Computed values

WNiAl (100) [Cmmm], t_film = 8.1 Å by r2SCAN+rVV10 => E_vac − E_F 4.59 eV
RbO8 [C2/m], (100) surface, 10.5 Å film by DFT (PBEsol) => E_vac − E_F 4.83 eV
Ni7Al (100) [I4/mmm], t_film = 5.2 Å by r2SCAN meta-GGA => E_vac − E_F 4.86 eV
ScRu4Sn6 (001) [I-42m], t_film = 14.6 Å by DFT-LDA => E_vac − E_F 4.66 eV
cobalt phosphoselenide (CoPSe) [Pbca], (001)-oriented surface, t_film = 5.5 Å by WC => E_vac − E_F 4.77 eV
ordered Mg0.5Zn0.5La (110) [Fm-3m], t_film = 13.4 Å by r2SCAN+D3(BJ)-ATM => E_vac − E_F 3.30 eV
CaSc4Ga5 [P4/mmm], (110) surface, 9.5 Å film by DFT (PBEsol) => E_vac − E_F 3.60 eV
ordered ScAs0.5Sb0.5 (110) [P4/mmm], t_film = 11.2 Å by rMS-RPBEl => E_vac − E_F 4.18 eV
TaMn (110) [Pm-3m], t_film = 6.4 Å by DFT (PBEsol) => E_vac − E_F 4.75 eV
InSn (110) [I4_1/amd], t_film = 8.6 Å by HSE06 hybrid DFT => E_vac − E_F 3.82 eV
CoNiCu3 (11-20) [R3m], t_film = 6.2 Å by HSE06 hybrid DFT => E_vac − E_F 4.20 eV
IrNi (10-10) [R-3m], t_film = 4.6 Å by HSE06 hybrid DFT => E_vac − E_F 5.18 eV
Ba3Pd7In2 [C2/m], (100) surface, 14.0 Å film by HSE06 hybrid DFT => E_vac − E_F 3.22 eV
platinum digermanide (PtGe2), film, in (110) orientation,, ~11 Å thick, outermost Pt replaced by Ir by HSE06 hybrid DFT => E_vac − E_F 4.78 eV
Zr6Fe7 (10-11) [R-3m], t_film = 4.2 Å by DFT (PBEsol) => E_vac − E_F 3.54 eV
MgPd3Cu2 [P-3m1], (10-10) surface, 14.7 Å film by HSE06 hybrid DFT => E_vac − E_F 4.43 eV